* HgBeS2 [I-42d]: r2SCAN crystal density 5.92 g/cm³, decomposition energy (negative if stable) 45 meV per atom, E_coh per atom 3.23 eV atom⁻¹
* Cu6CrO8 [Fm-3m]: r2SCAN+U crystal density 5.07 g/cm³, decomposition energy (negative if stable) 118 meV per atom
* WMo3 [Fm-3m]: r2SCAN crystal density 12.47 g/cm³, decomposition energy (negative if stable) 1 meV per atom, E_coh per atom 6.22 eV atom⁻¹, N(EF) 0.53 per eV per atom
* Rb4U3O8(AsO4)2 [P21/m]: r2SCAN+rVV10 crystal density 5.74 g/cm³, decomposition energy (negative if stable) -22 meV per atom, E_coh per atom 5.53 eV atom⁻¹
* LiTl [Cmcm], spin polarisation off: r2SCAN crystal density 8.18 g/cm³, E_coh per atom 2.01 eV atom⁻¹, N(EF) 0.291 per eV per atom
* Mn3Ni5 [Cmmm]: r2SCAN+rVV10 crystal density 8.38 g/cm³, decomposition energy (negative if stable) 25 meV per atom, E_coh per atom 4.59 eV atom⁻¹, N(EF) 0.61 per eV per atom
* Ti3FeAs2 [P-4m2]: r2SCAN crystal density 6.40 g/cm³, decomposition energy (negative if stable) 45 meV per atom, E_coh per atom 4.88 eV atom⁻¹, N(EF) 0.58 per eV per atom
* AgMnF6 [P-1]: r2SCAN+U crystal density 4.53 g/cm³, decomposition energy (negative if stable) -54 meV per atom
* Sr2ScF7 [P21/c]: r2SCAN+rVV10 crystal density 4.38 g/cm³, decomposition energy (negative if stable) -43 meV per atom, E_coh per atom 5.76 eV atom⁻¹
* chalcopyrite MgSnAs2: r2SCAN crystal density 4.40 g/cm³, decomposition energy (negative if stable) -40 meV per atom, E_coh per atom 3.09 eV atom⁻¹
* MgNi2P [Pnma]: r2SCAN crystal density 5.71 g/cm³, decomposition energy (negative if stable) -14 meV per atom, E_coh per atom 4.18 eV atom⁻¹, N(EF) 0.35 per eV per atom
* lithium niobite (LiNbO2) [P63/mmc]: r2SCAN crystal density 5.75 g/cm³, decomposition energy (negative if stable) -117 meV per atom, E_coh per atom 6.02 eV atom⁻¹
* Fe6Ge5 [C2/m]: r2SCAN crystal density 8.00 g/cm³, decomposition energy (negative if stable) 103 meV per atom, E_coh per atom 4.26 eV atom⁻¹, N(EF) 0.42 per eV per atom
* WC-type hafnium monosulfide: r2SCAN crystal density 10.22 g/cm³, decomposition energy (negative if stable) -152 meV per atom, N(EF) 0.06 per eV per atom
* Zn3MnS4 [P3m1]: r2SCAN crystal density 3.93 g/cm³, decomposition energy (negative if stable) 10 meV per atom, E_coh per atom 3.44 eV atom⁻¹
* sodium dititanate (Na2Ti2O5) [C2/m]: r2SCAN crystal density 3.03 g/cm³, decomposition energy (negative if stable) 56 meV per atom, E_coh per atom 5.72 eV atom⁻¹; vs experiment: Na2Ti2O5 (orthorhombic): density = 3.42 g/cm³